Computed values

## InAs (indium arsenide), vacant As lattice site, net charge +3 e
r2SCAN + T-matrix results
remark: not checked against measurements; the defect's scattering is probably a little low; a weak resonance can come from the cell's size; the host's gap nearly or wholly closes in this functional; a lower structure may have been missed; this charge state may not be the stable one
resonant phonon-scattering frequency: 2.4 THz

## the a fault with a vector of about [0.67 -0.67 0.5], which began as the antiphase boundary on (1 1 0) with displacement vector 1/2[1 -1 1] in CsCl-type IrAl
r2SCAN + Landauer transport results
remark: this method missed its lab check on pure metals' clean boundaries; it slid to another displacement vector as it relaxed
specific resistance: 8.12 fΩ m²
mean electron reflection probability: 71.5 %
Landauer conductance per area: 0.08807 ×10¹⁵ S/m²

## amorphous Al₂O₃ bearing 7.2 OH groups per square nanometer, surface Al atom (bonded to 4 O, and to F of the adsorbate; 1.4 Å below the adsorbate-free surface's top heavy atom) beside reacted MoF6 (split into F5MoO (with O from the slab, with no bond to the surface) and F (on Al)), at a coverage of 0.90/nm²
HSE06 ΔSCF on r2SCAN+rVV10 geometries results
remark: its lab check passed, but had no case like this; one small patch, and a learned potential made the glass; the surface is metastable, as it has a lower form; includes a rearrangement of the slab; other products may be lower
core-level Al 2p3/2 binding-energy shift (relative to the substrate's own line): 0.41 eV

## amorphous 5:1:3 indium-gallium-zinc oxide, O atom (bonded to 3 In and 1 Zn; 3.74 Å from the defect) at interstitial H (charge -1; as H on metal; nearest metals Zn at 1.7 Å, In at 2.0 Å, In at 3.0 Å, Zn at 3.1 Å and In at 3.5 Å)
DFT-r2SCAN results
remark: such values missed their lab check; a learned potential made the glass; usually not the lowest form at this charge
quadrupole coupling C_Q of ¹⁷O: 1.00 MHz
field-gradient asymmetry η: 0.14

## ZrRhGe [Pnma], crystal structure from r2SCAN, cell edges b, a, c in order of increasing length
r2SCAN + spin-orbit coupling + Boltzmann transport with a constant mean free path results
remark: the same calculation in r2SCAN missed its lab check
ordinary weak-field Hall coefficient at 295 K (negative if electron-like) (field along a): -1.07 ×10⁻¹⁰ m³/C
ordinary weak-field Hall coefficient at 295 K (negative if electron-like) (field along b): 1.87 ×10⁻¹⁰ m³/C
ordinary weak-field Hall coefficient at 295 K (negative if electron-like) (field along c): 1.76 ×10⁻¹⁰ m³/C
ordinary weak-field Hall coefficient at 295 K (negative if electron-like) (averaged over directions): 0.853 ×10⁻¹⁰ m³/C

## (101)-oriented α-cristobalite SiO₂ with a single-silanol surface concentration of 4.9 × 10¹⁴ cm⁻², C atom (bonded to 3 H and C; one of 8 alike) of intact adsorbed Hf(OiPr)4, at a coverage of 0.61/nm²
r2SCAN ΔSCF on r2SCAN+rVV10 geometries results
remark: not checked against measurements; at best metastable, as a reacted form is lower
core-level C 1s binding-energy shift (relative to C bonded to 3 H and C in gaseous Hf(OiPr)4): -0.21 eV
initial-state part of the C 1s shift (relative to C bonded to 3 H and C in gaseous Hf(OiPr)4): 0.32 eV
final-state (screening) part of the C 1s shift (relative to C bonded to 3 H and C in gaseous Hf(OiPr)4): -0.53 eV

## GaAs (gallium arsenide), point defect Wᵢ, lowest-energy structure taken separately for each charge
DFT-HSE06 results
relaxation volume (charge 0): 6.3 Å³
slope of the formation energy with tensile biaxial strain in the (001) plane (charge 0): -32 meV/%
slope of the formation energy with tensile strain under uniaxial stress along [110] (charge 0): -16 meV/%

## wurtzite BeO [P63mc], S on O's site
G0W0 from r2SCAN + r2SCAN relaxation energies results
remark: an unsure finite-size correction; the carriers may be the host's own; a charge may not be stable; the host's gap may be too narrow; not converged with the cell's size; not checked against measurements
transition level above valence band (+4/+3): 1.34 eV
transition level above valence band (+3/+2): 0.92 eV

## pseudomorphic Ag/W(100), 3 ML film
r2SCAN+rVV10 results
remark: the slab's magnetism may be an artefact
work function: 4.17 eV
shortest distance from the first layer to substrate W: 2.86 Å
Bader charge per atom of the first layer: -0.26 e
magnitude of the top layer's Hirshfeld spin moment per atom: 0.00 μB
top layer's d-band centre relative to the Fermi level: -4.15 eV

## B2 PdBe
LAK results
remark: not checked against measurements; the lattice has imaginary phonons at 295 K in one or more functionals
product ρλ of resistivity and mean free path (constant mean free path): 8.01 ×10⁻¹⁶ Ω m²

## HCOOH on the (211) surface of iridium
r2SCAN+rVV10//rev-vdW-DF2 results
remark: the same calculation in rev-vdW-DF2 missed its lab check on binding energies
harmonic free energy of adsorption at 10 Pa (200 °C): -0.13 eV
harmonic free energy of adsorption at 10 Pa (300 °C): 0.11 eV
harmonic free energy of adsorption at 10 Pa (400 °C): 0.36 eV

## gas-phase dissociative electron attachment e⁻ + GaCl(NMe2) → Ga(NMe2) + Cl⁻
PBE0-D3(BJ)//ωB97X-D3(BJ) results
remark: not checked against measurements
thermochemical threshold energy at 0 K: -0.98 eV

## RuAl (ruthenium aluminide) [Pm3̄m], S diffusing interstitially
RPBE + harmonic transition-state theory on rescaled r2SCAN geometries and vibrations results
remark: not checked against measurements; most of the impurity would be trapped at vacancies, so a measured diffusivity would be lower
log10 of the diffusivity in m²/s (100 °C): -20.9
log10 of the diffusivity in m²/s (400 °C): -14.2
log10 of the diffusivity in m²/s (800 °C): -11.1
activation energy of diffusion (Arrhenius slope at 400 °C): 1.11 eV
log10 of the diffusion prefactor D0 in m²/s (400 °C): -5.8

## 3.5 O atoms per nm² between two hcp Ru(0001) crystals, bottom-to-top order, close-packed directions parallel
DFT-PBEsol results
remark: the same calculation in r2SCAN missed its lab check; an idealized interface; the parted faces rebuild
work of separation (at the weakest cut): 4.63 J/m²

## wurtzite GaN with Zn on 12.5% of the cation sites and Hf on 12.5% of the cation sites, stress-free, one quasi-random Ga36Zn6Hf6N48 cell, uniform polarization reversal through the layered hexagonal structure
DFT-r2SCAN results
remark: the same calculation in r2SCAN+rVV10 missed its lab check; real films switch at far lower fields
intrinsic coercive field from the path's steepest slope (forward): 25.6 MV/cm
intrinsic coercive field from the path's steepest slope (backward): 26.8 MV/cm

## gaseous Hf(OMe)2, name: dimethoxohafnium
ωB97M-V without VV10//ωB97X-D3(BJ) results
dipole moment: 1.43 D